Computed values

compound; case; theory; remark; removal energy of the most easily removed site found, with surface species providing any ligands [eV]
initially bare NiSi(010), in the setting Pnma, whose b is the shortest axis, after adsorbing 10.6 Br per nm²; removal of one surface atom as SiBr4(g), 1.13 nm² cell; RPBE//r2SCAN+rVV10; "not checked against measurements; a rebuilt layer, which a real surface needn't reach; an upper bound; the starting surface has a lower form"; -0.54
1L MoS2, adsorbed oxygen at an areal density of 2.9 atoms/nm²; removal of one surface atom as MoO3(g), 1.40 nm² surface cell; RPBE//r2SCAN+rVV10; "not checked against measurements; an upper bound; its electronic state is in doubt; this coverage is unstable against its neighbours, or a lower structure was missed"; 3.20
Si(100)-(2×1), with one H on each dimer atom, after replacing 5.1 H per nm² by F; removal of one surface atom as SiF4(g), 1.18 nm² cell; r2SCAN+rVV10; "not checked against measurements; an upper bound"; 4.48
hydroxylated monoclinic HfO2(-111) at 2.3 terminal and 2.3 bridging OH per 100 Å², after adsorbing 6.1 HCl per 100 Å²; removal of one surface atom as H2O(g), 1.31 nm² surface cell; RPBE//r2SCAN+rVV10; "not checked against measurements; an upper bound"; 0.63
copper (110) surface, bare before adsorption, with 2.8 × 10¹⁴ Cl atoms/cm² adsorbed; removal of one surface atom as CuCl(g), 0.72 nm² surface cell; rev-vdW-DF2//r2SCAN+rVV10; "not checked against measurements; an upper bound"; 3.72
α-quartz SiO2(0001) with 9.7 geminal silanols per nm², after replacing 9.7 OH per nm² by Cl; removal of one surface atom as SiCl4(g), 1.44 nm² cell; r2SCAN+rVV10; "not checked against measurements; a rebuilt layer, which a real surface needn't reach; an upper bound"; 0.38
initially clean wurtzite ZnO(10-10) surface after adsorption of 6.0 HF molecules per nm²; removal of one surface atom as ZnF2(g), 1.34 nm² surface cell; RPBE//r2SCAN+rVV10; "not checked against measurements; a rebuilt layer, which a real surface needn't reach; an upper bound"; 2.09
I-covered NiAl(110) at a coverage of 8.7 I atoms/nm², starting from the clean surface; removal of one surface atom as NiI2(g), 0.92 nm² surface cell; r2SCAN+rVV10; "not checked against measurements; a rebuilt layer, which a real surface needn't reach; an upper bound"; 3.60
Cl-covered TiN(100) at a coverage of 11.2 Cl atoms/nm², starting from the clean surface; removal of one surface atom as TiCl(g), 0.71 nm² surface cell; r2SCAN+rVV10; "not checked against measurements; a rebuilt layer, which a real surface needn't reach; an upper bound"; 6.71
hydroxylated anatase TiO2(001), with 4.7 terminal OH per nm², after adsorbing 0.8 HF per nm²; removal of one surface atom as H2O(g), 1.28 nm² cell; HSE06//r2SCAN+rVV10; "not checked against measurements; a rebuilt layer, which a real surface needn't reach; an upper bound"; 0.61
ruthenium (0001) surface, bare before adsorption, with 23.8 × 10¹⁴ O atoms/cm² adsorbed; removal of one surface atom as RuO(g), 0.76 nm² surface cell; rev-vdW-DF2//r2SCAN+rVV10; "not checked against measurements; a rebuilt layer, which a real surface needn't reach; an upper bound; r2SCAN+rVV10's magnetism here may be an artefact"; 5.91
H-covered InP(110) at a coverage of 8.2 H atoms/nm², starting from the clean surface; removal of one surface atom as InH3(g), 1.47 nm² surface cell; r2SCAN+rVV10; "not checked against measurements; an upper bound"; 6.04
initially bare AlN(10-10) after substitution of 3.2 N per nm², each by 3 Br; removal of one surface atom as AlBr3(g), 0.93 nm² surface cell; HSE06//r2SCAN+rVV10; "not checked against measurements; a rebuilt layer, which a real surface needn't reach; an upper bound"; 1.97
molybdenum (100) surface, bare before adsorption, with 2.5 × 10¹⁴ S atoms/cm² adsorbed; removal of one surface atom as Mo(g), 0.79 nm² surface cell; RPBE//r2SCAN+rVV10; "not checked against measurements; an upper bound; r2SCAN+rVV10's magnetism here may be an artefact"; 6.16
fluorinated α-Al2O3 (0001) surface, bridging F density 15.3 nm⁻², following replacement of 1.5 O nm⁻² at 2 F per O; removal of one surface atom as AlF3(g), 1.37 nm² surface cell; rev-vdW-DF2//r2SCAN+rVV10; "not checked against measurements; a rebuilt layer, which a real surface needn't reach; an upper bound"; 2.82
Si0.5Ge0.5(100)-(2×1):Cl surface (one Cl on each dimer atom) with 3.3 O per nm² then adsorbed; removal of one surface atom as SiO(g), 1.23 nm² surface cell; rev-vdW-DF2//r2SCAN+rVV10; "not checked against measurements; a rebuilt layer, which a real surface needn't reach; an upper bound; one random arrangement of the alloy"; 3.72
initially bare Al(110), after adsorbing 17.8 Cl per nm²; removal of one surface atom as AlCl2(g), 0.90 nm² cell; RPBE//r2SCAN+rVV10; "not checked against measurements; a rebuilt layer, which a real surface needn't reach; an upper bound"; 1.38
tungsten (110) surface, bare before adsorption, with 14.2 × 10¹⁴ O atoms/cm² adsorbed; removal of one surface atom as WO3(g), 0.85 nm² surface cell; RPBE//r2SCAN+rVV10; "not checked against measurements; an upper bound"; 6.94
initially clean amorphous InGaZnO4 with 0.9 O atoms per nm² each replaced by 2 Cl; removal of one surface atom as ZnCl2(g), 1.16 nm² surface cell; r2SCAN+rVV10; "not checked against measurements; an upper bound; one patch of a glass that a learned potential made"; 4.43
O-covered diamond(100) at 23.7 O atoms/nm², starting from the clean (2×1) symmetric-dimer surface; removal of one surface atom as CO(g), 1.01 nm² surface cell; HSE06//r2SCAN+rVV10; "not checked against measurements; a rebuilt layer, which a real surface needn't reach; an upper bound; r2SCAN+rVV10's magnetism here may be an artefact"; 2.80
O-covered RuAl(110) at a coverage of 16.0 O atoms/nm², starting from the clean surface; removal of one surface atom as AlO(g), 1.00 nm² surface cell; RPBE//r2SCAN+rVV10; "not checked against measurements; a rebuilt layer, which a real surface needn't reach; an upper bound; r2SCAN+rVV10's magnetism here may be an artefact"; 6.12
(111) surface of cubic bixbyite In2O3, initially clean, after substitution of 2 Cl for each of 3.4 O atoms per nm²; removal of one surface atom as InCl3(g), 1.78 nm² surface cell; r2SCAN+rVV10; "not checked against measurements; a rebuilt layer, which a real surface needn't reach; an upper bound"; 4.97